Simulation summary

At the transition-state theory on rev-vdW-DF2//r²SCAN+rVV10 level, the reaction O-H* + MoO2Cl2 → O-MoO2Cl* + HCl at a full inhibitor layer of dichlorodimethylsilane (bound by SiMe2Cl2 + H* → SiC2H6Cl* + HCl; 2.8 per nm²), less one molecule per cell, on amorphous SiO2 surface with an OH density of 4.1 nm⁻² (1.45 nm² cell, gas at 10 Pa) (remark: not checked against measurements; one patch of a glass that a learned potential made; the slab has a lower form; with estimated vibrations) shows a log10(r_net / s⁻¹) per site at 250 °C, competing reactions neglected of -3.8, a log10(r_net / s⁻¹) per site at 400 °C, competing reactions neglected of -3.1 and a log10(r_net / s⁻¹) per site at 550 °C, competing reactions neglected of -2.6.